Compound & System & Functional & Remark & IR band intensity per simulation cell (sum over both field directions parallel to the surface) [km/mol] \\
\hline
amorphous SiO$_{2}$ with a surface OH density of 4.1 nm⁻² & band of the Si-O stretch of OH bonded to Si (the lower in wavenumber of 2 such; one mode per cell) at the reacting site before the step O-H* + O-Ru(EtCp)* → (O)2Ru* + EtCpH (earlier: Ru(EtCp)(dmpd) binds at O-H and loses dmpd as Hdmpd; dmpd = 2,4-dimethylpentadienyl), supercell cross-section 1.5 nm² & DFT-PBEsol & not checked against measurements; one small patch, and a learned potential made the glass; rough, from few k-points & 190 \\